* IrCo2Ni8 in C2/m: BEEF-vdW magnetization M 0.8 μB per atom
* Gd5Ga2P in Amm2: PBE+U magnetization M 4.8 μB per atom
* SrRuO3 in I4/mcm: LDA+SOC magnetization M 0.3 μB per atom; vs observed: SrRuO3 (GdFeO3-type orthorhombic perovskite, Pnma): saturation moment per atom = 0.32 μB (approximate)
* PbNi2F6 in P-31m: r2SCAN+SOC magnetization M 0.4 μB per atom
* Ti2MnIr2PdMg2 in P-4m2: r²SCAN magnetization M 0.4 μB per atom
* FePt2Zn in P4/mmm, biaxially strained by +2.4% in the (001) plane: GGA-PBEsol magnetization M 0.9 μB per atom
* Mn3PO7 in R3m: TM magnetization M 1.1 μB per atom
* Fe2Ni5Pd5 in Pmmm, Pmmm order with 33% unlike pairs: GGA-PBEsol magnetization M 0.9 μB per atom
* LaScPtFeZn4 in Amm2: r2SCAN+rVV10 magnetization M 0.3 μB per atom
* Sc4ZrFe5 in P4/mmm, 6 GPa: N12 magnetization M 0.2 μB per atom
* Sn2NiF6 in Cmce: PBE+U magnetization M 0.2 μB per atom
* Mn3B4 in Immm: r²SCAN magnetization M 0.9 μB per atom